Calculated properties

crystal & symmetry & case & theory & result \\
\hline
stannite-type Cu$_2$CdSnTe$_4$ & - & magnesium dopant on a copper site, site fraction 1/8 & HSE06 hybrid DFT & calculated E$_{LUMO}$ − E$_{HOMO}$ 0.000 eV \\
Ge6SiC & R3m & neutral Si vacancy, 32-atom cell & HSE06 hybrid DFT & mean density of states in a window of roughly ±0.4 eV centred on E$_F$ 0.087 states/eV per atom \\